DFT results

iridium (Fm-3m, no. 225), cleavage fracture on a (111) plane decorated with Nb_Ir substitutional defects, 3.91 Nb per nm² or 1 per 4 primitive cells of the plane, neutral cell, cut between atomic planes 2.22 Å apart by r²SCAN+rVV10 on r²SCAN geometries (remark: not checked against measurements) -> change in unrelaxed cleavage energy per Nb atom with respect to the pristine crystal 0.34 eV, maximum traction under rigid separation (estimated at the r2SCAN peak-traction opening) 45.3 GPa, relative shift of the maximum traction from the pure-crystal value, estimated at the opening of maximum traction in r2SCAN 0.4 %